Calculated properties

* Sb_C at a C dangling-bond site backed by three Si atoms near the SiO2/4H-SiC{0001} interface, 1.0 Å into the 4H-SiC from interface 2, the C face, (000-1), of 4H-SiC against SiO2: HISS (remark: one site in one model; shallow levels aren't counted; its depth differs with its charge) favored charge state with the Fermi energy at the 4H-SiC VBM 1 e, q(EF = EC), 4H-SiC 0.00 e